Calculated properties

Cd6Se5Te [P31m]; r2SCAN meta-GGA; formation energy -0.72 eV atom⁻¹
Yb2CoNi3Si4 [C222]; r2SCAN meta-GGA (remark: doubtful); cell volume per atom 14.8 A^3/atom
Ti2PS2 [R-3m], 2D sheet, 1 monolayer; optB88-vdW; vacuum work function 5.84 eV
Sr2IrGa2 [C2/m], neutral Ga interstitial, 30-atom supercell; HSE06 hybrid DFT; density of electronic states g(E) within roughly 0.4 eV on either side of the Fermi level 0.509 states/eV per atom
CaZnSbH [P3m1], neutral vacant Zn site, supercell size: 36 atoms, reference: pure elements; HSE06 hybrid DFT (remark: doubtful: it includes the strain energy of another functional's geometry); E_form 2.18 eV
SrCaAg [C2/m]; PBEsol+D3(BJ); theoretical bandgap energy 0.00 eV
Heusler ZrPd2In, (110) facet, t_film = 9.2 Å; DFT-LDA; vacuum work function 3.93 eV
ZrIrIn5 [P4/mmm], Y substituting for Zr, 1 in every 4 substituted; GGA-PBEsol; energy of substitution -1.10 eV
LiEuH3 [Pm-3m]; HSE03; density of electronic states g(E) within roughly 0.4 eV on either side of the Fermi level 0.004 states/eV per atom; largest single-site spin moment (m_max) 6.868 μB
TiSi2-type RuAl2; r2SCAN+rVV10 (remark: doubtful: it includes the strain energy of another functional's geometry); formation energy -0.77 eV atom⁻¹
Sr2In2O5, (100)-oriented film, around 14 Å in thickness, indices relative to the ordered structure's axes, outermost Sr exchanged for Ca; GGA-PBEsol; IP 4.61 eV
ordered Sr1.5Ca1.5Sn5 [C2]; HSE06 hybrid DFT; formation energy -0.52 eV atom⁻¹
PbMn2Br6 [C2/m], sheet, 2 layers; r2SCAN+D3(BJ); average nearest-neighbor distance 2.722 Å; thickness d from the bottommost to the topmost atom 9.711 Å; avg. interlayer spacing 6.356 Å
Ni2SnAs [Pmmn], Ge substituting for Sn, 1 in 8; optB88-vdW (remark: doubtful: it includes the strain energy of another functional's geometry); energy of substitution 0.00 eV
Mn3Fe2Co2 [R3m], (11-20) surface, 3.6 Å film; r2SCAN meta-GGA; density of electronic states g(E) within roughly 0.2 eV on either side of the Fermi level 0.660 states/eV per atom; spin polarization ratio near the Fermi energy -52.87 %; largest single-site spin moment (m_max) 3.892 μB
Ag5ZnSb [P4/mmm], Ni substituting for Zn, 1 in every 4 substituted; SG4; density of electronic states g(E) within roughly 0.4 eV on either side of the Fermi level 0.418 states/eV per atom
SiTe [Cmc2_1], 2D sheet, 2-layer stack; HSE06+D3; EA 3.73 eV
Sc3Cu [Immm], neutral Sc interstitial, 36-atom supercell; GGA-PBEsol; density of electronic states g(E) within roughly 0.4 eV on either side of the Fermi level 1.245 states/eV per atom
ScIn2CrS6 [R3], neutral Sc on the In site (site 1 of 2), 40-atom supercell; r2SCAN meta-GGA; total magnetic moment per cell 12 μB; largest single-site spin moment (m_max) 2.867 μB
LiCd2GaSe4 [I-4], Pb substituting for Li, 1 in every 4 substituted; HSE06 hybrid DFT; energy of substitution 3.60 eV
LaPdAuAg [R3m]; PET-OMat-S (machine-learned potential); formation energy -0.60 eV atom⁻¹
OsRuP4 [P2/m], (110) facet, t_film = 12.6 Å; r2SCAN+rVV10; vacuum work function 5.07 eV
Ga6AlAsSb6 [Imm2], Ge substituting for Sb (site 3 of 3), 1 in every 12 substituted; GGA-PBEsol (remark: doubtful); energy of substitution 0.48 eV
Pt5Cu4 [I4/mmm], (100) surface, 8.1 Å film; PET-OMAD-S (machine-learned potential); γ_surf 1.91 J/m^2
ε-InSe [P-6m2], Sc substituting for Se (site 2 of 2), 1 in every 16 substituted; DD-RSH-CAM (remark: doubtful: the moment doesn't fit the electron count, so bands are partly filled on this k-mesh); total magnetic moment per cell 1.5 μB; largest single-site spin moment (m_max) 0.622 μB
RuRh2Ga3 [P-3m1], (10-10) surface, 7.3 Å film; GGA-PBEsol; density of electronic states g(E) within roughly 0.2 eV on either side of the Fermi level 0.553 states/eV per atom
V2CAs2 [R-3m]; r2SCAN+D3(BJ); unit-cell edge length a 2.966 Å; unit-cell parameter c 28.66 Å; density 6.018 g/cc; average nearest-neighbor distance 2.251 Å; avg. interlayer spacing 9.554 Å
Ca2In3 [Fdd2], (100) facet, t_film = 10.8 Å; MS-PBEl; density of electronic states g(E) within roughly 0.2 eV on either side of the Fermi level 0.634 states/eV per atom
MnCoZn2 [P4mm], neutral Zn on the Mn site, supercell size: 32 atoms, reference: pure elements; r2SCAN meta-GGA; E_form 0.33 eV
TiAgF6 [P-1], neutral vacant Ag site, 32-atom supercell; HSE06 hybrid DFT; theoretical max. energy gap near E_F 2.920 eV; total magnetic moment per cell 1 μB; largest single-site spin moment (m_max) 0.368 μB
Sr3LaMgIn3 [R3m]; r2SCAN+SOC (remark: doubtful: it includes the strain energy of another functional's geometry); energy of mixing ΔE_mix (reference states: La4MgIn3 and Sr4MgIn3, both in space group R-3m) 11.07 meV atom⁻¹
NbWTe4 [Cm], 2D sheet, 1 monolayer; rev-vdW-DF2; formation energy -0.14 eV atom⁻¹